Calculated properties

* W2S3Se (space group P3m1), neutral S-on-W antisite (next to 6 S), 24-atom cell, from the pure elements: DFT (LDA) (remark: doubtful: it includes the strain energy of another functional's geometry) energy of formation 5.94 eV